orthorhombic SrZrO3(010)/3C-Ag(100) interface | r2SCAN+rVV10 (remark: this method missed its lab check) | high-frequency relative permittivity ε_∞ of the film normal to the interface 4.25
B1 MgO(100)/body-centered cubic W(100) interface | r2SCAN+rVV10 (remark: this method missed its lab check) | high-frequency relative permittivity ε_∞ of the film normal to the interface 3.02
orthorhombic CaZrO3(010)/WSe2 monolayer interface | r2SCAN+rVV10 (remark: this method missed its lab check) | high-frequency relative permittivity ε_∞ of the film normal to the interface 4.23
orthorhombic Si2CN4(100)/hexagonal Ru(0001) interface | r2SCAN+rVV10 (remark: this method missed its lab check) | high-frequency relative permittivity ε_∞ of the film normal to the interface 2.89
cubic HfO2(111)/WS2 monolayer interface | r2SCAN+rVV10 (remark: this method missed its lab check) | high-frequency relative permittivity ε_∞ of the film normal to the interface 4.92
zinc-blende BN(110)/cubic NiAl(110) interface | r2SCAN+rVV10 (remark: this method missed its lab check) | high-frequency relative permittivity ε_∞ of the film normal to the interface 4.48
orthorhombic Si2N2O(010)/face-centered cubic Au(111) interface | r2SCAN+rVV10 (remark: this method missed its lab check) | high-frequency relative permittivity ε_∞ of the film normal to the interface 3.28
rhombohedral YOF(0001)/MoS2 monolayer interface | r2SCAN+rVV10 (remark: this method missed its lab check) | high-frequency relative permittivity ε_∞ of the film normal to the interface 3.11
trigonal Mg(OH)2(0001)/cubic CoSi2(111) interface | r2SCAN+rVV10 (remark: this method missed its lab check) | high-frequency relative permittivity ε_∞ of the film normal to the interface 2.55
Fm-3m CaF2(110) on Fm-3m Pd(110) | r2SCAN+rVV10 (remark: this method missed its lab check) | high-frequency relative permittivity ε_∞ of the film normal to the interface 2.21
cubic La2Hf2O7(110)/cubic Ir(110) interface | r2SCAN+rVV10 (remark: this method missed its lab check) | high-frequency relative permittivity ε_∞ of the film normal to the interface 4.33
monoclinic HfZrO4(10-2)/tetragonal Mo2N(101) interface, which rearranged | r2SCAN+rVV10 (remark: this method missed its lab check) | high-frequency relative permittivity ε_∞ of the film normal to the interface 4.85
α-CaF2(110)/body-centered cubic Mo(110) interface | r2SCAN+rVV10 (remark: this method missed its lab check) | high-frequency relative permittivity ε_∞ of the film normal to the interface 2.21
Pnma YScO3(100) on Im-3m W(110) | r2SCAN+rVV10 (remark: carriers leaked into the film; this method missed its lab check) | high-frequency relative permittivity ε_∞ of the film normal to the interface 4.43
P41212 TeO2(110) on Fm-3m NiSi2(111) | r2SCAN+rVV10 (remark: this method missed its lab check) | high-frequency relative permittivity ε_∞ of the film normal to the interface 5.02
triclinic HfZrO4(101)/face-centered cubic Pt(100) interface | r2SCAN+rVV10 (remark: this method missed its lab check) | high-frequency relative permittivity ε_∞ of the film normal to the interface 4.57
rhombohedral AlF3(01-12)/rock-salt NbN(100) interface | r2SCAN+rVV10 (remark: this method missed its lab check) | high-frequency relative permittivity ε_∞ of the film normal to the interface 1.98
trigonal La2O3(0001)/cubic Ir(110) interface | r2SCAN+rVV10 (remark: this method missed its lab check) | high-frequency relative permittivity ε_∞ of the film normal to the interface 4.42
rhombohedral YOF(0001)/cubic Ir(100) interface | r2SCAN+rVV10 (remark: this method missed its lab check) | high-frequency relative permittivity ε_∞ of the film normal to the interface 3.11
rhombohedral AlF3(11-20)/hexagonal Ru(10-10) interface | r2SCAN+rVV10 (remark: this method missed its lab check) | high-frequency relative permittivity ε_∞ of the film normal to the interface 1.98
P-1 HfZrO4(001) on Im-3m Fe(110) | r2SCAN+rVV10 (remark: this method missed its lab check) | high-frequency relative permittivity ε_∞ of the film normal to the interface 4.52
orthorhombic ScAlN2(010)/orthorhombic NiSi(001) interface | r2SCAN+rVV10 (remark: carriers leaked into the film; this method missed its lab check) | high-frequency relative permittivity ε_∞ of the film normal to the interface 5.23
epitaxial BaO on Si(001), with 6 added O atoms | r2SCAN+rVV10 (remark: not checked against measurements) | high-frequency relative permittivity ε_∞ of the film normal to the interface 3.94
zircon-type HfSiO4(110)/rutile-type RuO2(100) interface | r2SCAN+rVV10 (remark: this method missed its lab check) | high-frequency relative permittivity ε_∞ of the film normal to the interface 3.67
rhombohedral Ga2O3(0001)/face-centered cubic Al(111) interface | r2SCAN+rVV10 (remark: this method missed its lab check) | high-frequency relative permittivity ε_∞ of the film normal to the interface 3.95
Fm-3m HfO2(111) on monolayer MoTe2 | r2SCAN+rVV10 (remark: this method missed its lab check) | high-frequency relative permittivity ε_∞ of the film normal to the interface 4.93
HfO2(010) (Pbca)/cubic TaC(100) interface | r2SCAN+rVV10 (remark: this method missed its lab check) | high-frequency relative permittivity ε_∞ of the film normal to the interface 4.88
C2/c Nb2O5(100) on P63/mmc Ru(0001) | r2SCAN+rVV10 (remark: carriers leaked into the film; this method missed its lab check) | high-frequency relative permittivity ε_∞ of the film normal to the interface 5.84
orthorhombic CaZrO3(100)/face-centered cubic Rh(100) interface | r2SCAN+rVV10 (remark: this method missed its lab check) | high-frequency relative permittivity ε_∞ of the film normal to the interface 4.32
R-3c Al2O3(0001) on P63/mmc Ru(0001) | r2SCAN+rVV10 (remark: this method missed its lab check) | high-frequency relative permittivity ε_∞ of the film normal to the interface 3.09
cubic BaF2(110)/GdFeO3-type SrRuO3(100) interface | r2SCAN+rVV10 (remark: this method missed its lab check) | high-frequency relative permittivity ε_∞ of the film normal to the interface 2.30
Pnma YScO3(110) on P42/mnm MoO2(100) | r2SCAN+rVV10 (remark: this method missed its lab check) | high-frequency relative permittivity ε_∞ of the film normal to the interface 4.36